| crystal | symmetry | system | method | remark | result |
|---|---|---|---|---|---|
| MgCo2Be8Si | P3m1 | - | DFT (r2SCAN) | - | ρ 3.82 g/cm3; E_hull (compound itself excluded from the hull) 66 meV atom⁻¹; cohesion energy 4.00 eV/atom; density of states at the Fermi energy 0.03 per eV per atom |
| ZnCoO2 | P-4m2 | - | r2SCAN+U | - | incompressibility 147 GPa |
| FeSeCl7 | P1 | - | r2SCAN+U+rVV10 | - | net magnetization 0.00 μ_B/atom |
| CuGa2RhS5 | Pc | - | r2SCAN+rVV10 | - | volume per atom 18.7 Å³/atom |
| ScIn3Se6 | R3m | - | r2SCAN+rVV10 | - | computed smallest direct gap 0.77 eV |
| Mg4W2O9 | C2/c | - | r2SCAN+U | the magnetic order is undecided | maximum atomic magnetic moment μ_max 0.39 Bohr magnetons; net magnetization 0.15 T; energy of the lowest non-ferromagnetic order relative to the ferromagnetic state 0.0 meV per magnetic atom |
| V5Ru3B12 | P-6m2 | (10-18) surface | DFT (r2SCAN) | - | surface energy per unit area 2.61 J/m^2 |
| ScNi2Pd4 | P21/m | - | DFT (r2SCAN) | - | incompressibility 170 GPa |